{"formula": "gaseous NiH2", "case": "name: nickel dihydride", "xc": "PBE0-D3(BJ)//ωB97X-D3(BJ)", "remark": "not checked against measurements", "vertical detachment energy (VDE) of the anion [eV]": 1.72}
{"formula": "amorphous oxide with a metal composition of In:Ga:Zn = 10:1:1", "case": "O atom (neighbours In at 2.14 Å (which has 6 O), In at 2.17 Å (6 O), In at 2.20 Å (6 O)), quenched structure 1, no defects, broadening of 1 eV, energy axis shifted so the ZnO peak matches experiment", "xc": "r2SCAN with a full core hole", "remark": "not checked against measurements; a learned potential made the glass", "O K-edge σ_abs at peak 1 of 3 [Mb]": 1.24, "oxygen K-edge photoabsorption cross section at peak 2 of 3 [Mb]": 0.80, "oxygen K-edge X-ray absorption cross section at peak 3 of 3 [Mb]": 0.38}
{"formula": "fluorinated (-111) face of monoclinic-phase HfO2 carrying 18.3 fluorine atoms per square nanometer", "case": "surface Hf atom (bonded to 4 F and 4 O; 2.3 Å below the adsorbate-free surface's top heavy atom) beside intact adsorbed iPrOH, coverage = 0.76/nm2", "xc": "HSE06 ΔSCF on r2SCAN+rVV10 geometries", "remark": "its lab check passed, but had no case like this; the surface is metastable, as it has a lower form; a bond of the surface opens; less sure for a transition metal in a compound", "ΔBE(Hf 4f7/2) vs. the substrate peak [eV]": 1.06}
{"formula": "amorphous oxide with a metal composition of In:Ga:Zn = 2:1:2", "case": "O atom (bonded to 1 In, 1 Ga and 2 Zn; 2.81 Å from the defect) at an O vacancy holding one H (charge -1; as H on metal; the missing O was bonded to 1 In, 1 Ga and 1 Zn; nearest metals Ga at 1.8 Å, Zn at 2.0 Å, In at 2.5 Å, Zn at 3.0 Å and Zn at 3.3 Å)", "xc": "r2SCAN", "remark": "not checked against measurements; a learned potential made the glass; it may ionize in a larger cell; metals trap two of the electrons, and in HSE06 such forms are almost never as stable as charge +1; includes a lasting rearrangement of the glass; without the cell's charged background, about 0.2 eV higher per unit of positive charge; with the core hole its sign may differ", "ΔEB(O 1s, initial state) with respect to the pristine-film O average [eV]": 0.66, "initial-state chemical shift of the O 1s XPS binding energy from the same atom's defect-free value [eV]": 0.45}
{"formula": "trigonal Al3Pd2", "sg": "#164", "case": "vacant palladium site", "xc": "r2SCAN", "relaxation volume in a 135-site supercell [Å^3]": -4.9}
{"formula": "otherwise H-terminated 4H-SiC(0001)", "case": "band of the bend of SiH bonded to three C (2 modes per cell) at the reacting site before the step Cl* + H* → HCl(g) (at two neighbouring top atoms (Si-Cl and Si-H)), computational cell 1.0 nm² in area", "xc": "r2SCAN+rVV10", "remark": "less sure, as it couples to atoms that were held", "intensity-weighted mean harmonic frequency [cm^-1]": 792, "harmonic wavenumber after deuteration (H → D) [cm^-1]": 596}
{"formula": "low-cristobalite SiO2(101) (single-silanol coverage: 4.9 nm⁻²)", "case": "band of the antisymmetric C-H stretch of CH3 bonded to N (the 2nd highest in wavenumber of 3 such; one mode per cell) at the reacting site after the step O-H* + Mo(NtBu)2(NMe2)2 → O-Mo(NtBu)2(NMe2)* + HNMe2, computational cell 1.6 nm² in area", "xc": "r2SCAN+rVV10", "remark": "the product may have lower forms", "avg. bond length (stretching bonds) [Å]": 1.094, "Cartesian interatomic force constant along the bond [eV/Å²]": 29.6}
{"formula": "NiSi2", "sg": "Fm-3m", "case": "randomly placed P atoms on Si sites, 2.9 per 100 lattice sites, or 4% of the Si sites", "xc": "r2SCAN on PBEsol geometries", "rough proportion of the projected density of states (PDOS) at the Fermi energy due to nickel [%]": 66, "rough proportion of the projected density of states (PDOS) at the Fermi energy due to silicon [%]": 32, "rough proportion of the projected density of states (PDOS) at the Fermi energy due to phosphorus [%]": 2}
{"formula": "Ti diffusion along the (10-11)[1-210] symmetric tilt grain boundary in hcp Ru", "xc": "PBEsol", "remark": "the same calculation in r2SCAN missed its lab check", "Q ∥ [1-210] (incl. any defect formation) [eV]": 3.96, "Q ∥ [10-1-2] (incl. any defect formation) [eV]": 4.69, "minimum activation energy over directions, referenced to bulk diffusion [eV]": -1.37, "segregation-corrected activation energy difference, Qgb + E_seg − Q_bulk (easiest direction) [eV]": -1.64}
{"formula": "Sc-doped wurtzite GaN with Sc on 50% of cation sites", "case": "(0001) growth plane, +3% biaxial strain, disorder represented by a single quasi-random Ga24Sc24N48 supercell", "xc": "r2SCAN", "remark": "not checked against measurements", "basal-plane static dielectric constant at fixed strain": 12.02, "static dielectric constant along c at fixed strain": 21.47}
{"formula": "the gas-phase dissociative electron attachment e⁻ + MeSO3H → CH3SO3 + H⁻", "case": "parent molecule: methanesulfonic acid", "xc": "CCSD(T)//ωB97X-D3(BJ)", "remark": "not checked against measurements", "minimum energy thermochemically required for the reaction at 0 K [eV]": 3.91}
{"formula": "β-gallium sesquioxide", "sg": "#12", "case": "chromium dopant on a gallium site, charge 0, spin 3/2, on the Ga site with 6 O at a mean 2.00 Å, about Cs symmetry, nucleus: Ga with 4 O at 1.83 to 1.87 Å, 3.41 Å from the atom with the most spin, mean of 2 alike", "xc": "r2SCAN on HSE06 geometries", "remark": "the isotropic part lacks core polarization; in a test radical the isotropic part was over 25% off the all-electron value", "Fermi contact term for ⁶⁹Ga [MHz]": 8.30, "⁶⁹Ga anisotropic hyperfine parameter b (A∥ = a + 2b) [MHz]": 0.65}
{"formula": "reaction Mo(PhEt)* → Mo* + PhEt* on Mo(321)", "case": "PhEt: ethylbenzene", "xc": "RPBE//rev-vdW-DF2", "remark": "the barrier may be too low, as DFT didn't follow the whole path", "Ea from the adsorbed reactant [eV]": 0.78}
{"formula": "bare amorphous InGaZnO4", "case": "surface Zn atom (bonded to 3 O, and to N of the adsorbate; 1.5 Å below the adsorbate-free surface's top heavy atom) beside intact adsorbed ZrCp(NMe2)3, coverage 0.86 per nm²", "xc": "r2SCAN on r2SCAN+rVV10 geometries", "remark": "one small patch, and a learned potential made the glass; at best metastable, as a reacted form is lower", "Zn Bader charge (ground state) [e]": 1.26, "net Bader charge of the core-ionized zinc atom, core-hole charge included [e]": 1.83}
{"formula": "t-phase ZrO2 (space group P42/nmc) with 6.25 cation% Ti", "case": "cell and ions relaxed to zero stress, single Zr30Ti2O64 SQS cell", "xc": "LDA", "remark": "not checked against measurements", "pseudocubic lattice parameter, shortest axis [Å]": 5.020, "length of the middle pseudocubic axis [Å]": 5.027, "length of the longest pseudocubic cell edge [Å]": 5.104}
{"formula": "atomic H overlayer on CsCl-type RuSi(110) terminated by both Ru and Si", "case": "slab area 0.97 × 10⁻¹⁴ cm² per cell", "xc": "rev-vdW-DF2", "remark": "not checked against measurements", "E_form per adsorbate (mean, 1.0 nm⁻², H2(g) reference) [eV]": -0.22, "E_form per adsorbate (mean, 4.1 nm⁻², H2(g) reference) [eV]": -0.29, "E_form per adsorbate (mean, 6.2 nm⁻², H2(g) reference) [eV]": -0.21, "E_form per adsorbate (mean, 8.2 nm⁻², H2(g) reference) [eV]": -0.19, "E_form per adsorbate (mean, 10.3 nm⁻², H2(g) reference) [eV]": -0.19, "E_form per adsorbate (mean, 12.3 nm⁻², H2(g) reference) [eV]": -0.17}
{"formula": "hexagonal ZnO (P63mc) in which Zr substitutes for 2.08% of the Zn (dopant concentration 8.8×10²⁰ cm⁻³)", "case": "periodic dopants in the neutral charge state, lattice vectors of the r2SCAN-relaxed undoped host, spin-orbit effects omitted", "xc": "TASK on r2SCAN geometries", "remark": "not checked against measurements", "EF relative to the CB edge [eV]": 1.383}
{"formula": "aqueous oxidation of the Si-H bond of Si(SiH3)3-H (a cluster model of silicon) by H2O2 with HCl", "case": "3 extra explicit H2O, preassociated etchant at 1 mol/L, concerted oxidation", "xc": "ωB97M-V/C-PCM//B3LYP-D4", "remark": "this method missed its lab check", "G_rel of the reactant complex (RC) at 25 °C, with the infinitely separated reactants set to zero [kJ/mol]": 34.8, "ΔG(separated reactants → product complex) at 25 °C [kJ/mol]": -389.2}
{"formula": "gas-phase dissociative electron attachment e⁻ + Si2H5(NiPr2) → SiH3SiH2NCH(CH3)2⁻ + iPr", "case": "parent molecule: (diisopropylamino)disilane", "xc": "PBE0-D3(BJ)//ωB97X-D3(BJ)", "remark": "not checked against measurements", "minimum energy thermochemically required for the reaction at 0 K [eV]": 1.31}
{"formula": "gas-phase dissociative ionization e⁻ + SnMe3(NCO) → SnMe2(NCO) + CH3⁺ + 2 e⁻", "xc": "B2GP-PLYP-D3(BJ)//ωB97X-D3(BJ)", "remark": "not checked against measurements", "minimum energy thermochemically required for the reaction at 0 K [eV]": 12.67}
{"formula": "amorphous In-Ga-Zn oxide (In:Ga:Zn = 5:1:6)", "case": "H atom (of a hydroxyl; nearest O at 1.011 and 1.61 Å; its O has Zn at 2.04 Å (which has 5 O), Zn at 2.09 Å (4 O), In at 2.22 Å (6 O)) at an O vacancy holding two H (charge +2; as one H on metal and a hydroxyl; the missing O was bonded to 2 In and 1 Ga; nearest metals Ga at 1.7 Å, In at 2.1 Å, Zn at 3.2 Å, In at 3.3 Å and Zn at 3.4 Å)", "xc": "LAK on r2SCAN geometries", "remark": "such values missed their lab check, which had only other elements; a learned potential made the glass", "electric quadrupole coupling constant C_Q of the ²H nucleus [MHz]": 0.167, "asymmetry parameter η of the electric field gradient tensor": 0.07}
{"formula": "the aqueous cleavage of the Si-C bond of Si(OH)3-CH2CH2SiH3 (a cluster model of SiC or SiCO) by acid hydrolysis with H3O⁺", "case": "3 further explicit waters, etchant at 1 mol/L, dissociative path", "xc": "ωB97M-V/C-PCM//B3LYP-D4", "remark": "this method missed its lab check; no saddle was found, so a constrained structure stands in for it; probably too high, as the hydronium must stay beside the bond", "free energy of the second transition state (Si–O bond formation and hydrogen transfer) with respect to the isolated reactants at 25 °C [kJ/mol]": 113.2}
{"formula": "O vacancy decorated with 2 F atoms near the amorphous Al2O3/amorphous SiO2 interface", "case": "1.2 angstroms inside the Al2O3 (amorphous) from interface 1", "xc": "HSE06", "remark": "one site in one model; a nearby site is lower; a lower state of another sort isn't counted; includes a wider rearrangement of the stack; a lower structure may be missing; not checked against measurements", "binding energy (positive if bound) relative to 2 separate atoms of interstitial F 5.1 Å into the amorphous Al2O3, Fermi level at the VBM of amorphous Al2O3 [eV]": -1.20, "binding energy (positive if bound) relative to 2 separate atoms of interstitial F 5.1 Å into the amorphous Al2O3, Fermi level at mid-gap of amorphous Al2O3 [eV]": 3.06}
{"formula": "reaction Hf(N(CH3)2)3N* → Hf(N(CH3)2)2N* + N(CH3)2* on Hf/N-terminated HfN(100)", "xc": "RPBE//rev-vdW-DF2", "remark": "the program warned about an electronic state", "Ea from the adsorbed reactant [eV]": 1.05}